Simulation summary

When Cu at the Nb position in ferroelectric LiNbO3 (R3c) (μ_i = μ_i(pure element) for every species) is calculated with rev-vdW-DF2 with HSE06 band edges (remark: not checked against measurements), the formation energy with Fermi level in mid gap is 9.68 eV and the most stable charge with Fermi level in mid gap is -2 e.
When diffusion of the pair of substitutional S and a vacancy on Cu sites along the (211) twin boundary in θ-CuAl2 is calculated with DFT (PBEsol) (remark: not checked against measurements; the defect's lowest form includes an antisite, and might come apart; a path might leave an antisite behind; a lower path may exist), the migration barrier (along [01-1]) is 1.28 eV, the migration barrier (in the plane, perpendicular to [01-1]) is 1.28 eV, the migration barrier in the easiest direction minus the bulk's is 0.08 eV and the migration barrier in the easiest direction minus the bulk's, plus the segregation energy is -0.70 eV.
When an O atom (neighbours Zn at 2.09 Å (which has 4 O), In at 2.13 Å (6 O), In at 2.15 Å (5 O), In at 2.23 Å (6 O); 3.03 Å from the defect) at interstitial H (charge -1; as H on metal; nearest metals Zn at 1.7 Å, In at 2.0 Å, Ga at 3.0 Å, In at 3.3 Å and Zn at 3.4 Å) in amorphous InGaZnO_x (In/Ga/Zn molar ratio 3/2/1) is calculated with LAK on r²SCAN geometries (remark: such values missed their lab check; a learned potential made the glass; usually not the lowest form at this charge; includes a lasting rearrangement of the glass), the quadrupole coupling C_Q of ¹⁷O is 1.53 MHz and the field-gradient asymmetry η is 0.73.
We ran RPBE on r²SCAN geometries on Ge dissolved in HfN (Fm-3m) (chemical potentials bounded by the elemental phases or spontaneous vacancy formation, competing compounds not considered) (remark: the same calculation in r2SCAN missed its lab check) and found that its equilibrium activation energy of diffusion by Hf vacancies, from its most stable site (Hf-rich) is 5.14 eV, its equilibrium activation energy of diffusion by N vacancies, from its most stable site (Hf-rich) is 3.23 eV, its equilibrium activation energy of diffusion by Hf vacancies, from its most stable site (N-rich) is 2.98 eV and its equilibrium activation energy of diffusion by N vacancies, from its most stable site (N-rich) is 4.14 eV.
When an O atom (bonded to 2 In and 2 Zn; 2.47 Å from the defect) at interstitial H (charge -1; as H on metal; nearest metals Zn at 1.6 Å, In at 1.9 Å, Zn at 2.1 Å, Zn at 2.6 Å and Zn at 3.2 Å) in non-crystalline In-Zn oxide of metal composition In:Zn = 1:2 is calculated with r2SCAN meta-GGA (remark: such values missed their lab check; a learned potential made the glass; usually not the lowest form at this charge; the sign means little, as η is near 1), the quadrupole coupling C_Q of ¹⁷O is -1.45 MHz and the field-gradient asymmetry η is 0.90.
We ran rev-vdW-DF2 on CpH adsorbed on Al-terminated NiAl(100) (remark: this method missed its lab check on binding energies) and found that its harmonic free energy of adsorption at 10 Pa (200 °C) is -1.30 eV, its harmonic free energy of adsorption at 10 Pa (300 °C) is -1.00 eV and its harmonic free energy of adsorption at 10 Pa (400 °C) is -0.71 eV.
When a Ga atom (bonded to 5 O; 3.68 Å from the defect) at interstitial H (charge -1; as H on metal; nearest metals Ga at 1.6 Å, Ga at 2.1 Å, Ga at 2.5 Å, Ga at 3.0 Å and Ga at 3.7 Å) in amorphous Ga-Zn oxide (Ga:Zn = 5:1) is calculated with LAK on r²SCAN geometries (remark: such values missed their lab check; a learned potential made the glass; usually not the lowest form at this charge; includes a lasting rearrangement of the glass), the quadrupole coupling C_Q of ⁷¹Ga is 7.1 MHz.
We ran HSE06 hybrid DFT on the complex formed by Si at the Al position and C at the O position in α-Al2O3 (R-3c) (lowest-energy configuration for each charge state) (remark: the supercell may bias an open shell's anisotropy; not checked against measurements) and found that its slope of the formation energy with tensile biaxial strain in the (001) plane (charge 0) is -78 meV/%, its slope of the formation energy with tensile strain under uniaxial stress along [100] (charge 0, minimum over orientations) is -40 meV/% and its slope of the formation energy with tensile strain under uniaxial stress along [100] (charge 0, maximum over orientations) is -21 meV/%.
We ran DFT-LDA on polar o-ZrO2 co-doped on the cation sublattice with Y (6.25%) and V (6.25%) (zero stress, one Zr28Y2V2O64 special quasirandom structure (SQS)) (remark: linear only in small fields) and found that its mean static permittivity (at fixed strain) is 32.7, its static permittivity along the long axis a (at fixed strain) is 31.3, its static permittivity along b (at fixed strain) is 30.0 and its static permittivity along the polar axis c (at fixed strain) is 36.8.
We ran rev-vdW-DF2 on Mo(C6H6)2 adsorbed on Si-terminated Mo5Si3(110) and found that its longest Mo-C bond length within the adsorbate is 2.29 Å and its C-C bond length within the adsorbate is 1.42 Å.
We ran DD-PBE0 on interstitial H in amorphous Sn-Zn-O with an Sn/Zn atomic ratio of 1/1 (remark: a learned potential made the glass; not checked against measurements; leaves out levels buried in the valence band; some of its traps are shallow in r2SCAN, and may ionise in a larger cell) and found that its standard deviation over sites of the filled Kohn-Sham defect level (charge -1, as a hydroxyl beside two trapped electrons) is 0.46 eV.
We ran r²SCAN on HSE06 geometries on the complex formed by the H interstitial and S at the O position in monoclinic HfO2 (charge 0, spin 1/2, on the O site with 3 Hf at a mean 2.08 Å, about C1 symmetry, nucleus: O with 4 Hf at 2.14 to 2.28 Å, 4.58 Å from the atom with the most spin) (remark: this charge is never the stable one) and found that its quadrupole coupling eQVzz/h of ¹⁷O is -0.87 MHz and its net spin on the atom (in its Voronoi cell) is 0.020 electrons.
When Ar segregated at the Σ7 (21-30)[0001] symmetric tilt grain boundary in hcp Ru (solute coverage of one atom per 0.61 nm²) is calculated with r2SCAN meta-GGA (remark: not checked against measurements; the host has moments that may be an artifact), the free-surface segregation energy from a substitutional site in bulk Ru (negative if bound) (solute left where the cleavage finds it) is -8.03 eV.
When O3 adsorbed on α-cristobalite SiO2(101) with 4.9 Si-H per nm² (coverage 0.61 per nm², intact) is calculated with r²SCAN+rVV10 (remark: at best metastable, as a reacted form is lower in r2SCAN+rVV10), the deformation energy of the surface is 0.00 eV, the deformation energy of the adsorbate is 0.00 eV, the interaction energy of the deformed adsorbate and surface is -0.25 eV, the nonlocal dispersion term of the adsorption energy is -0.13 eV, the zero-point energy change on adsorption is 0.02 eV and the highest harmonic wavenumber of the adsorbate is 1235 cm-1.
We ran DFT (PBEsol) on antipolar orthorhombic (Pbca) ZrO2 with Ho on 18.8% of the cation sites and compensating vacancies on 4.69% of the O sites (stress-free, one quasi-random Zr26Ho6O61 cell) (remark: not checked against measurements; the polar phase is strongly distorted; a more distorted form of the stress-free polar phase is lower; the antipolar phase is strongly distorted; a more distorted form of the stress-free antipolar phase is lower) and found that its energy relative to the polar Pca21 phase is -8.0 meV per formula unit.
We ran RPBE//rev-vdW-DF2 on RuAl(s) formation via RuCl4(g) + 7/6 Al(CH3)3(g) → RuAl(s) + 1/6 AlCl3(g) + 7/2 CH3Cl(g) (remark: this method missed its lab check, putting depositions too far uphill) and found that its electronic reaction energy is -2.65 eV, its reaction free energy with each gas at 1 bar (200 °C) is -3.09 eV, its reaction free energy with each gas at 1 bar (300 °C) is -3.20 eV and its reaction free energy with each gas at 1 bar (400 °C) is -3.29 eV.
We ran HSE06 hybrid DFT on the complex formed by Zr at the Al position and S at the N position in AlN (charge -1, spin 1/2, about C1 symmetry, nucleus: Al with 4 N at 1.83 to 1.91 Å, 3.12 Å from the atom with the most spin) (remark: the ground state is unsure; the isotropic part lacks core polarization) and found that its isotropic ²⁷Al hyperfine coupling a is 9.34 MHz and its axial ²⁷Al hyperfine coupling b (A∥ = a + 2b) is 1.01 MHz.
We ran HSE06-D3(BJ)//r²SCAN+rVV10 on the etch step (*N)2(*NH)SiH + HF(g) → (*N)2(*NH)SiF + H2(g) (HF replacing H) on β-Si3N4(0001) surface with 6.0 Si-H and 6.0 NH groups per nm² (cell area 1.50 nm²) (remark: not checked against measurements) and found that its adsorption energy before reaction (negative if bound) is -0.46 eV, its reaction energy (from the separated reactants to the separated products) is -1.42 eV, its reaction energy (from the separated reactants to the adsorbed products, before desorption) is -1.51 eV and its desorption energy of the gaseous product is 0.09 eV.
We ran r²SCAN+rVV10 on the etch step XeF2(g) → F (held as an anion, near the surface but with no covalent bond to it) + F (on 3 Mo) + Xe (near the surface, with no covalent bond to it) (XeF2 breaking its Xe-F bond) on MoS2 monolayer missing one top S in every 16 (cell area 1.40 nm²) (remark: not checked against measurements) and found that its reaction energy (from the separated reactants to the product) is -2.22 eV.
We ran HSE06 hybrid DFT on V_O with H and F added, near the amorphous SiO2/amorphous InGaZnO4 interface (d_int = 1.6 Å (in a-SiO2, from interface #1)) (remark: one site in one model; shallow levels aren't counted; includes a wider rearrangement of the stack) and found that its stable charge across the gap of amorphous InGaZnO4 is 2 e.
When a regular O atom (as a self-trapping site) near the interface of amorphous HfO2 on amorphous InGaZn4O7 (2.3 Å into the amorphous InGaZn4O7 from interface 2, at a site bonded to 1 Ga + 1 In + 1 Zn, Fermi level at the VBM of amorphous InGaZn4O7) is calculated with HSE06 hybrid DFT (remark: one site in one model; not checked against measurements), the formation energy from the neutral site as built (charge 0) is 0.00 eV.
We ran HSE06 (relaxed in HSE06) on an O vacancy holding one H in amorphous In-Ga-Sn oxide (In:Ga:Sn = 4:1:1) (mean over sites) (remark: a learned potential made the glass; not checked against measurements; leaves out levels buried in the valence band, so may be too shallow; some of its traps are shallow in r2SCAN, and may ionise in a larger cell) and found that its filled Kohn-Sham defect level relative to the conduction band minimum (charge -1) is -0.79 eV.
When monoclinic (P21/c) Hf0.5Zr0.5O2 with Al on 6.25% of the cation sites, Gd on 6.25% of the cation sites and compensating vacancies on 3.12% of the O sites (stress-free, one quasi-random Hf14Zr14Al2Gd2O62 cell) is calculated with r2SCAN meta-GGA (remark: not checked against measurements; a more distorted form of the stress-free monoclinic phase is lower), the energy relative to the polar Pca21 phase is -36.9 meV per formula unit.
When Pd in place of one Al atom 2.2 Å below the Al/Ir-terminated IrAl(110) surface is calculated with rev-vdW-DF2 (remark: this method missed its lab check on pure metals), the substitution energy (Pd taken from solid Pd, Al returned to solid Al) is 2.97 eV and the segregation energy (from the like site 4.4 Å deep, negative if this site is favored) is -0.09 eV.